Computed values

crystal; space group; system; method; remark; result
tetragonal TiCoNi2Al4; #123; niobium substitutional on titanium (Nb_Ti), site fraction 1/4; r2SCAN; -; substitution energy 0.40 eV
monoclinic Sr3Ag2In9; #12; neutral interstitial hydrogen (H_i), vs. pure elements, 28 atoms/cell; HSE06; doubtful: it includes the strain energy of another functional's geometry; E_f 0.46 eV
SnPt3S4Se4; Cm; neutral S-on-Pt antisite (next to 3 S and 3 Se), 36-atom cell, from the pure elements; r²SCAN+D3(BJ); doubtful: it includes the strain energy of another functional's geometry; E_f 2.56 eV
Al5InGa2Te2Se6; Pm; -; HSE06+D3(BJ); doubtful: it includes the strain energy of another functional's geometry; energy relative to the composition-weighted average of In3GaTeSe3 and Al3GaTeSe3 in their R3m forms -2.401 meV/atom